Simulation summary

[r2SCAN] trigonal ordered In₀.₅Al₀.₅Sb (space group No. 156), (0001)-plane biaxial strain: -2.25%: lowest optical phonon frequency at Γ (imaginary shown as negative) = 39.17 1/cm, lattice thermal conductivity (κ_xx + κ_yy + κ_zz)/3 at 300 K = 15.76 W/mK, lattice thermal conductivity perpendicular to the c axis at 300 K = 16.90 W/mK, c-axis phonon thermal conductivity κ_ph at T = 300 K = 13.49 W/mK, lattice thermal conductivity (κ_xx + κ_yy + κ_zz)/3 at 300 K with one isotope per element = 15.90 W/mK
[PBEsol] triclinic SnHfSiGeO₇ (space group No. 1): lowest optical phonon frequency at Γ (imaginary shown as negative) = 63.88 1/cm
[PBEsol] rhombohedral In₃BPSb₃ (space group No. 160): lowest optical phonon frequency at Γ (imaginary shown as negative) = 29.06 1/cm
[PET-MAD-S 1.6 (machine-learned potential)] MgZrIrIn (space group F-43m): lowest optical phonon frequency at Γ (imaginary shown as negative) = 122.5 1/cm
[HSE06] orthorhombic Na₅H₄Cl (space group No. 71): lowest optical phonon frequency at Γ (imaginary shown as negative) = -26.76 1/cm
[SevenNet-l3i5 (machine-learned potential)] Mo4Rh3Pt (space group Fmm2): lowest optical phonon frequency at Γ (imaginary shown as negative) = 45.44 1/cm
[rev-vdW-DF2] cubic MgIrCuAl (space group No. 216): lowest optical phonon frequency at Γ (imaginary shown as negative) = 121.6 1/cm
[optB88-vdW] tetragonal Cd₂AsI (space group No. 122): lowest optical phonon frequency at Γ (imaginary shown as negative) = 18.04 1/cm
[HSE06] tetragonal V₂Sn (space group No. 139), at 9 GPa: lowest optical phonon frequency at Γ (imaginary shown as negative) = 200.0 1/cm
[r2SCAN+D3(BJ)] InAl2Se3 (space group C2/m): lowest optical phonon frequency at Γ (imaginary shown as negative) = 48.27 1/cm
[HSE06] cubic MgZrRu₄ (space group No. 216): lowest optical phonon frequency at Γ (imaginary shown as negative) = 32.84 1/cm
[HSE06] LiYSe2 (space group I41/amd): lowest optical phonon frequency at Γ (imaginary shown as negative) = 77.57 1/cm